DFT results

Crystal & Symmetry & System & Functional & Net moment [μB/atom] \\
\hline
Y3Fe2Zn & P4/mmm & - & DFT (r2SCAN) & 0.60 \\
gamma-Ni2SiO4 & - & (111) biaxial strain, ε = +1.5% & r2SCAN0 & 0.57 \\
RuNa2Br6 & No. 225 & - & LAK & 0.22 \\
ZnVBaF6 & No. 149 & - & DFT-PBEsol & 0.33 \\